First-principles data

crystal  space group  system  theory  remark  principal ²⁷Al hyperfine value (smallest in size) [MHz]  principal ²⁷Al hyperfine value (middle in size) [MHz]  principal ²⁷Al hyperfine value (largest in size) [MHz]
aluminum nitride (AlN)  -  V_N-O_N pair, charge +1, spin 1/2, about Cs symmetry, nucleus: Al with 2 N at 1.88 Å and 1 O at 1.99 Å, with the most spin  hybrid DFT (HSE06)  the isotropic part lacks core polarization  387  393  451
α-aluminum oxide  R-3c  H_i-V_Al pair, charge -1, spin 1/2, about C1 symmetry, nucleus: Al with 6 O at 1.75 to 2.08 Å, 1.94 Å from the atom with the most spin  hybrid DFT (HSE06)  the isotropic part lacks core polarization  -12.7  -16.3  -16.3